Simulation summary

At the transition-state theory with Eckart tunneling on PBE0-D3(BJ)//ωB97X-D3(BJ) level, the homogeneous gas-phase protolytic reaction between Mo(CH2CHCH2)4 and N2H4 producing Mo(CH2CHCH2)3(NH2NH) and CH3CHCH2 (remark: the same calculation in ωB97M-V missed its lab check on rates) shows a log10(k∞/cm³ molecule⁻¹ s⁻¹) at 100 °C of -25.6, a log10(k∞/cm³ molecule⁻¹ s⁻¹) at 200 °C of -23.3, a log10(k∞/cm³ molecule⁻¹ s⁻¹) at 300 °C of -21.7 and a log10(k∞/cm³ molecule⁻¹ s⁻¹) at 400 °C of -20.5.
According to HSE06 on r2SCAN geometries, an O atom (bonded to 1 Ga and 2 Zn; 2.55 Å from the defect) at interstitial H (charge +1; as a hydroxyl; nearest metals In at 2.7 Å, In at 2.8 Å, Zn at 2.9 Å, Zn at 2.9 Å and Ga at 3.1 Å) in amorphous 1:1:2 indium-gallium-zinc oxide (remark: such values missed their lab check; a learned potential made the glass) has a ¹⁷O C_Q of 5.37 MHz.
According to optB86b-vdW, a bilayer of GaSe-type Ga2SSe (S-Ga-Ga-Se from the bottom) on GaSe in AbbA BccB stacking (sites lettered from the bottom, anions in capitals, strained to a common lattice) (remark: not checked against measurements) has a ΔV (top vacuum − bottom vacuum) of 223.0 mV, a rigid-layer shear mode frequency of 14.5 cm^-1 and a rigid-layer compressional mode frequency of 26.0 cm^-1.
According to HSE06 on r2SCAN geometries, C-site F impurity at the Lomer edge dislocation with Si core in SiC (#216) (Burgers vector 1/2⟨110⟩, line along ⟨110⟩, glide plane (001), core structure: 5/7 ring, one defect per 12.3 Å of line) (remark: the same calculation in r2SCAN missed its lab check in Si; the crystal between the cell's cores is strongly sheared) has a binding energy to the dislocation (positive = attractive) at a Fermi level 0.34 eV above the VBM of 2.77 eV and a binding energy to the dislocation (positive = attractive) at a Fermi level 2.18 eV above the VBM of 3.66 eV.
At the transition-state theory on RPBE//r2SCAN+rVV10 level, the reaction NH2N(CH3)2(g) → NH2* + N(CH3)2* (dissociative adsorption; NH2 goes to the In rest atom and N(CH3)2 to the In adatom) at an adatom and the nearest rest atom (bare In and bare In) on clean InN(0001) with a 2×2 In-adatom reconstruction (1.30 nm² cell) (remark: r2SCAN+rVV10 missed its lab check on barriers; its electronic state is in doubt; the surface has already gained unpaired spins) shows a log10 of the rate constant in s⁻¹ from the adsorbed state at 400 °C of 8.7, a log10 of the rate constant in s⁻¹ from the adsorbed state at 550 °C of 9.6 and a log10 of the rate constant in s⁻¹ from the adsorbed state at 700 °C of 10.2.
According to RPBE, Al diffusion along the Σ17 (530)[001] symmetric tilt grain boundary in bcc Mo (remark: the same calculation in r2SCAN missed its lab check) has an energy barrier for migration along [001] of the pair formed by Al on a Mo site and a Mo vacancy of 1.33 eV, an energy barrier for migration along [3-50] of the pair formed by Al on a Mo site and a Mo vacancy of 1.48 eV and a migration activation energy Em of interstitial(cy) Al parallel to [001] of 1.25 eV.
According to optB88-vdW//rev-vdW-DF2, the reaction SiH2I2* → SiHI2* + H* on Si-terminated PtSi(011) (axes b < a < c) precovered with 5.1 F per nm² (1.58 nm² cell) (remark: the same calculation in rev-vdW-DF2 missed its lab check on clean surfaces' barriers; any barrier to entering the layer is left out) has a transition-state energy relative to the gas-phase reactant of -0.05 eV.
According to PBE0-D3(BJ) on r2SCAN+rVV10 geometries, the reaction B-N + HCl → B-Cl + H-N of one molecule with one B-N bond in sp²-bonded a-BN (at one 1.47 Å bond picked as typical, with the attacked B bonded to 3 N, and the leaving N to 3 B at angles of 110° and 122° to the bond) (remark: the glass is a bond-switching model; the molecule splits at another bond first) has a computed Eg(Γ) of the product cell of 4.24 eV.
According to r²SCAN, an O atom (bonded to 4 In; 2.90 Å from the defect) at an O vacancy with one H 2.9 Å away (charge -1; as H on metal; the missing O was bonded to 3 In and 1 Zn; the metals nearest to the vacant site are In at 1.9 Å, In at 2.1 Å, Zn at 2.2 Å, In at 2.2 Å and In at 3.6 Å) in amorphous 4:1:1 indium-gallium-zinc oxide (remark: such values missed their lab check; a learned potential made the glass; it may ionize in a larger cell; metals trap two of the electrons, and in HSE06 such forms are almost never as stable as charge +1) has a ¹⁷O C_Q of 1.02 MHz and an asymmetry parameter η of the electric field gradient tensor of 0.28.
At the r²SCAN level, an O atom (bonded to 3 In; 2.98 Å from the defect) at interstitial H (charge +1; as a hydroxyl; nearest metals In at 2.6 Å, Zn at 2.6 Å, In at 2.7 Å, In at 2.7 Å and In at 3.0 Å) in amorphous ternary oxide containing indium and zinc in a mole ratio of 2 to 1 (remark: not checked against measurements; a learned potential made the glass; includes a lasting rearrangement of the glass; without the cell's charged background, about 0.2 eV higher per unit of positive charge; with the core hole its sign may differ) shows an initial-state O 1s core-level binding energy shift relative to the O average in the defect-free film of -0.14 eV and an initial-state contribution to the O 1s binding energy shift, referenced to the same atom with no defect present of 0.05 eV.
According to rev-vdW-DF2, the elementary step SiCl2CH3* + * → SiClCH3* + Cl* on Mo5Si3(110) with Si termination (remark: not checked against measurements) has a reaction energy E_rxn, non-interacting separate adsorbates of -0.75 eV.
At the HSE06 ΔSCF on r2SCAN+rVV10 geometries level, an O atom (bonded to N of the surface) of reacted O3 (split into H2NO (with NH2 from the slab, with no bond to the surface) and O2 (on Si)) on NH2-terminated α-cristobalite SiO2(101) (4.9 NH2/nm²) (coverage 0.61 per nm²) (remark: its lab check passed, but had no case like this; one of several forms of this termination; the surface is metastable, as it has a lower form; other products may be lower; less sure, as electrons probably drifted into a level that the hole pulls down) shows an O 1s core-level binding energy (CLBE, from the surface's pre-adsorption vacuum level, aligned to one measured peak) of 538.01 eV and an O 1s core-level shift with respect to the substrate line of 1.71 eV.